DFT results

1. Si2Cl6 adsorbed on Si-terminated ZrSi2(021) (axes c < a < b): detailed balance with unit sticking on rev-vdW-DF2 (remark: this method missed its lab check on binding energies) base-10 logarithm of the desorption rate constant in s⁻¹ at 200 °C 12.1, base-10 logarithm of the desorption rate constant in s⁻¹ at 300 °C 12.9, base-10 logarithm of the desorption rate constant in s⁻¹ at 400 °C 13.4
2. SiH3N(C(CH3)(NCH3))(CH3) adsorbed on Ru/Si-terminated CsCl-type RuSi(110): detailed balance with unit sticking on r2SCAN+rVV10//rev-vdW-DF2 (remark: the same calculation in rev-vdW-DF2 missed its lab check on binding energies; some starts fell apart, so it may be short-lived) base-10 logarithm of the desorption rate constant in s⁻¹ at 200 °C -6.5, base-10 logarithm of the desorption rate constant in s⁻¹ at 300 °C -1.9, base-10 logarithm of the desorption rate constant in s⁻¹ at 400 °C 1.2
3. MoI4 adsorbed on Si-terminated t-MoSi2(112): detailed balance with unit sticking on rev-vdW-DF2 (remark: this method missed its lab check on binding energies; some starts fell apart, so it may be short-lived) base-10 logarithm of the desorption rate constant in s⁻¹ at 200 °C -17.4, base-10 logarithm of the desorption rate constant in s⁻¹ at 300 °C -11.3, base-10 logarithm of the desorption rate constant in s⁻¹ at 400 °C -6.9
4. CH3C(CH2)NH2 adsorbed on Si-terminated CoSi2(111): detailed balance with unit sticking on optB88-vdW//rev-vdW-DF2 (remark: the same calculation in rev-vdW-DF2 missed its lab check on binding energies) base-10 logarithm of the desorption rate constant in s⁻¹ at 200 °C 5.5, base-10 logarithm of the desorption rate constant in s⁻¹ at 300 °C 7.5, base-10 logarithm of the desorption rate constant in s⁻¹ at 400 °C 8.9
5. adsorbed SiI3OH on Si-terminated Mo3Si(110): detailed balance with unit sticking on optB88-vdW//rev-vdW-DF2 (remark: the same calculation in rev-vdW-DF2 missed its lab check on binding energies) base-10 logarithm of the desorption rate constant in s⁻¹ at 200 °C -6.1, base-10 logarithm of the desorption rate constant in s⁻¹ at 300 °C -1.9, base-10 logarithm of the desorption rate constant in s⁻¹ at 400 °C 1.0
6. CH3I adsorbed on Mo(321): detailed balance with unit sticking on RPBE//rev-vdW-DF2 (remark: the same calculation in rev-vdW-DF2 missed its lab check on binding energies) base-10 logarithm of the desorption rate constant in s⁻¹ at 200 °C 8.6, base-10 logarithm of the desorption rate constant in s⁻¹ at 300 °C 9.7, base-10 logarithm of the desorption rate constant in s⁻¹ at 400 °C 10.4
7. SiH2F2 adsorbed on Si-terminated IrSi(011) (axes b < a < c): detailed balance with unit sticking on rev-vdW-DF2 (remark: this method missed its lab check on binding energies; some starts fell apart, so it may be short-lived) base-10 logarithm of the desorption rate constant in s⁻¹ at 200 °C 12.7, base-10 logarithm of the desorption rate constant in s⁻¹ at 300 °C 13.0, base-10 logarithm of the desorption rate constant in s⁻¹ at 400 °C 13.2
8. SiCl3CH3 adsorbed on Si-terminated C49-TiSi2(021) (axes a < c < b): detailed balance with unit sticking on rev-vdW-DF2 (remark: this method missed its lab check on binding energies) base-10 logarithm of the desorption rate constant in s⁻¹ at 200 °C 12.6, base-10 logarithm of the desorption rate constant in s⁻¹ at 300 °C 13.1, base-10 logarithm of the desorption rate constant in s⁻¹ at 400 °C 13.4
9. CH3CH(CH3)OH on N/Ti-terminated TiN(100): detailed balance with unit sticking on r2SCAN+rVV10//rev-vdW-DF2 (remark: the same calculation in rev-vdW-DF2 missed its lab check on binding energies) base-10 logarithm of the desorption rate constant in s⁻¹ at 200 °C 7.4, base-10 logarithm of the desorption rate constant in s⁻¹ at 300 °C 9.0, base-10 logarithm of the desorption rate constant in s⁻¹ at 400 °C 10.0
10. AlHI2 on Al-terminated θ-CuAl2(001): detailed balance with unit sticking on RPBE//rev-vdW-DF2 (remark: the same calculation in rev-vdW-DF2 missed its lab check on binding energies) base-10 logarithm of the desorption rate constant in s⁻¹ at 200 °C 4.8, base-10 logarithm of the desorption rate constant in s⁻¹ at 300 °C 6.9, base-10 logarithm of the desorption rate constant in s⁻¹ at 400 °C 8.4
11. SiCl4 on Si-terminated HfSi(210) (b < c < a setting): detailed balance with unit sticking on r2SCAN+rVV10//rev-vdW-DF2 (remark: the same calculation in rev-vdW-DF2 missed its lab check on binding energies) base-10 logarithm of the desorption rate constant in s⁻¹ at 200 °C 9.2, base-10 logarithm of the desorption rate constant in s⁻¹ at 300 °C 10.3, base-10 logarithm of the desorption rate constant in s⁻¹ at 400 °C 11.0
12. CH3OH adsorbed on Al-terminated γ-TiAl(110): detailed balance with unit sticking on rev-vdW-DF2 (remark: this method missed its lab check on binding energies) base-10 logarithm of the desorption rate constant in s⁻¹ at 200 °C 9.0, base-10 logarithm of the desorption rate constant in s⁻¹ at 300 °C 10.1, base-10 logarithm of the desorption rate constant in s⁻¹ at 400 °C 10.9
13. Ir(cod)Cp adsorbed on Ir(211), cod: 1,5-cyclooctadiene: detailed balance with unit sticking on optB88-vdW//rev-vdW-DF2 (remark: the same calculation in rev-vdW-DF2 missed its lab check on binding energies) base-10 logarithm of the desorption rate constant in s⁻¹ at 200 °C -5.1, base-10 logarithm of the desorption rate constant in s⁻¹ at 300 °C -1.0, base-10 logarithm of the desorption rate constant in s⁻¹ at 400 °C 1.8
14. cyclic adsorbate CH2CH2CH2CHCH on the silicon-terminated (011) facet of RhSi (MnP-type phase, lattice constants b < a < c): detailed balance with unit sticking on r2SCAN+rVV10//rev-vdW-DF2 (remark: the same calculation in rev-vdW-DF2 missed its lab check on binding energies) base-10 logarithm of the desorption rate constant in s⁻¹ at 200 °C 5.8, base-10 logarithm of the desorption rate constant in s⁻¹ at 300 °C 7.9, base-10 logarithm of the desorption rate constant in s⁻¹ at 400 °C 9.4
15. adsorbed AlBr2I on Al-terminated Al3Ta(110): detailed balance with unit sticking on RPBE//rev-vdW-DF2 (remark: the same calculation in rev-vdW-DF2 missed its lab check on binding energies) base-10 logarithm of the desorption rate constant in s⁻¹ at 200 °C 2.0, base-10 logarithm of the desorption rate constant in s⁻¹ at 300 °C 4.6, base-10 logarithm of the desorption rate constant in s⁻¹ at 400 °C 6.4
16. adsorbed CH3CH(CH3)CHC(CH3)CH3 on Ru(10-11): detailed balance with unit sticking on optB88-vdW//rev-vdW-DF2 (remark: the same calculation in rev-vdW-DF2 missed its lab check on binding energies) base-10 logarithm of the desorption rate constant in s⁻¹ at 200 °C 2.9, base-10 logarithm of the desorption rate constant in s⁻¹ at 300 °C 5.7, base-10 logarithm of the desorption rate constant in s⁻¹ at 400 °C 7.6
17. Hhfac adsorbed on Rh(211), Hhfac: hexafluoroacetylacetone (enol): detailed balance with unit sticking on optB88-vdW//rev-vdW-DF2 (remark: the same calculation in rev-vdW-DF2 missed its lab check on binding energies) base-10 logarithm of the desorption rate constant in s⁻¹ at 200 °C -4.5, base-10 logarithm of the desorption rate constant in s⁻¹ at 300 °C -0.5, base-10 logarithm of the desorption rate constant in s⁻¹ at 400 °C 2.4
18. adsorbed SiHI3 on Si-terminated NiSi2(111): detailed balance with unit sticking on r2SCAN+rVV10//rev-vdW-DF2 (remark: the same calculation in rev-vdW-DF2 missed its lab check on binding energies) base-10 logarithm of the desorption rate constant in s⁻¹ at 200 °C 10.7, base-10 logarithm of the desorption rate constant in s⁻¹ at 300 °C 11.8, base-10 logarithm of the desorption rate constant in s⁻¹ at 400 °C 12.5
19. Pt(acac)2 adsorbed on Si-terminated PtSi(011) (axes b < a < c), acac: acetylacetonate: detailed balance with unit sticking on optB88-vdW//rev-vdW-DF2 (remark: the same calculation in rev-vdW-DF2 missed its lab check on binding energies) base-10 logarithm of the desorption rate constant in s⁻¹ at 200 °C -6.3, base-10 logarithm of the desorption rate constant in s⁻¹ at 300 °C -2.1, base-10 logarithm of the desorption rate constant in s⁻¹ at 400 °C 0.8
20. CoCp2 adsorbed on Co/Si-terminated CoSi(100): detailed balance with unit sticking on rev-vdW-DF2 (remark: this method missed its lab check on binding energies) base-10 logarithm of the desorption rate constant in s⁻¹ at 200 °C 4.0, base-10 logarithm of the desorption rate constant in s⁻¹ at 300 °C 6.4, base-10 logarithm of the desorption rate constant in s⁻¹ at 400 °C 8.1
21. adsorbed CO on Co(0001): detailed balance with unit sticking on rev-vdW-DF2 (remark: this method missed its lab check on binding energies) base-10 logarithm of the desorption rate constant in s⁻¹ at 200 °C -2.8, base-10 logarithm of the desorption rate constant in s⁻¹ at 300 °C 0.4, base-10 logarithm of the desorption rate constant in s⁻¹ at 400 °C 2.6
22. HCOOH adsorbed on W(110): detailed balance with unit sticking on RPBE//rev-vdW-DF2 (remark: the same calculation in rev-vdW-DF2 missed its lab check on binding energies) base-10 logarithm of the desorption rate constant in s⁻¹ at 200 °C 10.1, base-10 logarithm of the desorption rate constant in s⁻¹ at 300 °C 11.4, base-10 logarithm of the desorption rate constant in s⁻¹ at 400 °C 12.3
23. PF3 on Al/Ir-terminated IrAl(110): detailed balance with unit sticking on RPBE//rev-vdW-DF2 (remark: the same calculation in rev-vdW-DF2 missed its lab check on binding energies) base-10 logarithm of the desorption rate constant in s⁻¹ at 200 °C 2.5, base-10 logarithm of the desorption rate constant in s⁻¹ at 300 °C 4.9, base-10 logarithm of the desorption rate constant in s⁻¹ at 400 °C 6.6
24. HI on Al/Sc-terminated Al3Sc(111): detailed balance with unit sticking on rev-vdW-DF2 (remark: this method missed its lab check on binding energies) base-10 logarithm of the desorption rate constant in s⁻¹ at 200 °C 9.3, base-10 logarithm of the desorption rate constant in s⁻¹ at 300 °C 10.1, base-10 logarithm of the desorption rate constant in s⁻¹ at 400 °C 10.7